formula	space group	case	functional	remark	result
non-crystalline In–Ga–Zn oxide with [In]:[Ga]:[Zn] = 1:1:4	-	Zn atom (bonded to 4 O; 3.63 Å from the defect) at interstitial H (charge -1; as a hydroxyl; nearest metals Zn at 2.5 Å, Zn at 2.5 Å, Zn at 2.5 Å, Zn at 2.8 Å and Ga at 3.2 Å)	r2SCAN meta-GGA	such values missed their lab check; a learned potential made the glass; it may ionize in a larger cell; metals trap two of the electrons, and in HSE06 such forms are almost never as stable as charge +1; the sign means little, as η is near 1	quadrupole coupling C_Q of ⁶⁷Zn 13.6 MHz; field-gradient asymmetry η 0.92
initially bare α-Al2O3(1-102), after replacing 6.6 O per nm² by 2 F each	-	removal of one surface atom as AlF3(g), 1.22 nm² cell	HSE06//r2SCAN+rVV10	not checked against measurements; a rebuilt layer, which a real surface needn't reach; an upper bound	removal energy (at the easiest site found, with any ligands taken from the surface) 3.54 eV
interstitial H in amorphous In-Ge oxide (In:Ge = 5:1)	-	mean over sites	DD-PBE0	a learned potential made the glass; not checked against measurements	lowest single-hop barrier (charge +1, the proton moves to another O) 0.70 eV
Ru adatom at a close-packed Pd(100) step	-	-	transition-state theory on RPBE with PBEsol's prefactor	the same calculation in r2SCAN+rVV10 missed its lab check on barriers; the adatom is metastable, as it's lower once it enters or rearranges the surface; the slab's magnetism may be an artefact	rate per path of hopping along the step's foot (25 °C) 95 s⁻¹; rate per path of hopping along the step's foot (100 °C) 13000 s⁻¹; rate per path of hopping along the step's foot (250 °C) 3.7e+06 s⁻¹; rate per path of hopping along the step's foot (400 °C) 8.3e+07 s⁻¹
freestanding (110)-oriented rutile GeO2 (P42/mnm) film 4 cation layers thick	-	2×1 cell with per-face substitution 1 × (3 O ⟶ 2 N), 36 Å² cell area	r2SCAN+rVV10	not checked against measurements	mean cation Bader charge in cation layer 1 (counted from the surface, mean of both faces) 2.34 e; mean cation Bader charge in cation layer 2 (counted from the surface, mean of both faces) 2.59 e
Si(111), with one CH3 on each top Si atom	-	F atom (bonded to Si of the surface) of reacted ClF3 (split into ClF (with no bond to the surface), CH3F (with CH3 from the slab, with no bond to the surface) and F (on Si)), coverage 0.87 per nm²	PBEsol ΔSCF on r2SCAN+rVV10 geometries	not checked against measurements; other products may be lower	core-level F 1s binding-energy shift (relative to F bonded to Cl in gaseous ClF3, a mean over 3 such atoms) -3.68 eV
Ru	P63/mmc	free-standing 0.68 nm thick (11-20) film, 5 atomic layers, with 5 Cl atoms/nm² adsorbed in an ordered layer on the top face	RPBE on rescaled r2SCAN geometries	not checked against measurements	adsorption energy per Cl atom (against ½ Cl2, negative if bound, without zero-point energy) -2.16 eV
thermally driven Mo ALD on the Mo(111) substrate with dicarbonyl(cyclopentadienyl)nitrosylmolybdenum dosed first, O2 second and H2 third	-	doses: 10 Pa for 2 s then 100 Pa for 10 s then 100 Pa for 10 s, with 5 s purges	a mean-field microkinetic model on rev-vdW-DF2 (worse than guessing on published processes)	this model missed its lab check; the precursor already loosens a ligand as it lands; the model has no sink for the precursor's carbon, so any that stays limits growth; no sign that the precursor is stable; saturation is unsure, as dense layers rebuild the surface; rests on which adsorbates are assumed to crowd each other; the precursor may go on decomposing, so the real window may end far lower; the film may be impure	highest temperature of the ALD window (scanned from 50 to 400 °C) 400 °C
AlN(0001) with 3/4 ML of F (1 ML = one per top-layer Al atom)	-	surface Al atom (bonded to 3 N and F; 1.8 Å below the adsorbate-free surface's top heavy atom; one of 2 alike) beside reacted HBr (split into Br (on Al) and H (on F)), adsorbed at a surface density of 1.00 × 10¹⁴ per cm²	HSE06 ΔSCF on r2SCAN+rVV10 geometries	its lab check passed, but had no case like this; the slab has an unscreened polarization field; the slab's own field lowers the top's lines by roughly 0.55 eV against the substrate's; its calibration, in a metal, may not carry over; other products may be lower	core-level Al 2p3/2 binding energy (from the vacuum level of the adsorbate-free surface, calibrated to one measured line) 81.05 eV
cubic Os1 Si1	Pm-3m, No. 221	free-standing [100] nanowire (d = 0.57 nm), 6-atom Os3Si3 repeat unit	r2SCAN meta-GGA	this method missed its lab check on elements' work functions; magnetic here, unlike the bulk, perhaps spuriously	work function 4.40 eV
amorphous InGaZnO4 capped with amorphous Al2O3	-	O vacancy with 2 N in place of 2 O beside it (charge +3; spin moment 1 μB; 0.5 Å into the amorphous Al2O3 from the interface; nearest its centre are N at 0.7 Å, N at 1.1 Å and Al at 2.0 Å) in a stack	PBEsol on HSE06 geometries	atoms' shifts narrowly missed their lab check; one small model of the interface; includes a wider rearrangement of the stack; an unsure alignment; atoms move off their sites	initial-state O 1s binding-energy shift caused by the defect (one atom 2.9 Å from the defect's centre) 0.44 eV; initial-state Al 2p binding-energy shift caused by the defect (one atom 2.9 Å from the defect's centre) 0.65 eV; initial-state Al 2p binding-energy shift caused by the defect (one atom 3.0 Å from the defect's centre) 0.32 eV; initial-state O 1s binding-energy shift caused by the defect (one atom 3.1 Å from the defect's centre) 0.18 eV; initial-state O 1s binding-energy shift caused by the defect (one atom 3.2 Å from the defect's centre, the lower in value of 2 sorts there) 0.61 eV; initial-state O 1s binding-energy shift caused by the defect (one atom 3.2 Å from the defect's centre, the higher in value of 2 sorts there) 0.68 eV
O vacancy in amorphous In–Ga–Zn–O with a cation ratio In:Ga:Zn of 2:1:1	-	averaged over 4 sites with 1 In and 2 Ga around the O site	HSE06 hybrid DFT	a learned potential made the glass; not checked against measurements	lowest single-hop barrier (charge +2, the vacancy moves) 0.63 eV